Computed values

reaction Ru(chd)(CO)3* → Ru(cyclo[CH2CHCHCHCHCH])(CO)3* + H* on Ru(0001) precovered with 1.3 chd per nm², 1.59 nm² cell, chd: 1,3-cyclohexadiene by r²SCAN+rVV10//rev-vdW-DF2 (remark: the same calculation in rev-vdW-DF2 missed its lab check on clean surfaces' barriers; the search may have missed a lower arrangement of the layer) → forward barrier Ea,fwd, referenced to the adsorbed reactant 0.70 eV, transition-state energy relative to the gas-phase reactant -3.66 eV, transition-state destabilization relative to the clean surface, both energies referenced to the gas (positive = less stable) 0.22 eV
the reaction SiHF3* → SiHF2* + F* on Mo(111) by optB88-vdW//rev-vdW-DF2 (remark: the same calculation in rev-vdW-DF2 missed its lab check; it probably has a faster way to split; the saddle is mainly another motion than the bond's breaking) → forward barrier Ea,fwd, referenced to the adsorbed reactant 0.17 eV, transition-state energy relative to the gas-phase reactant -0.22 eV
the reaction Rh(cod)(Cp)* → Rh(cyclo[CCHCHCHCH])(cod)* + H* on Rh(211), cod: 1,5-cyclooctadiene by optB88-vdW//rev-vdW-DF2 (remark: the same calculation in rev-vdW-DF2 missed its lab check) → forward barrier Ea,fwd, referenced to the adsorbed reactant 0.62 eV, transition-state energy relative to the gas-phase reactant -2.45 eV
Ir(CH₃C(O)CC(CH₃)O)(acac)(ads) → Ir(acac)(ads) + CH₃C(O)CC(CH₃)O(ads) on Ir(111), acac: acetylacetonate by RPBE//rev-vdW-DF2 → forward barrier Ea,fwd, referenced to the adsorbed reactant 0.70 eV